First-principles data

With r²SCAN, we obtain for BaPt4Si4 [I4/m] a D(E) averaged from about 0.2 eV below to about 0.2 eV above EF of 0.237 states/eV per atom.
Calculations on Co₄Sb₄TeS₃ [P1] with r²SCAN (remark: doubtful: the average over energy may be far from the value at the Fermi level itself, and can even change the other way) yield a D(E) averaged from about 0.4 eV below to about 0.4 eV above EF of 0.229 states/eV per atom.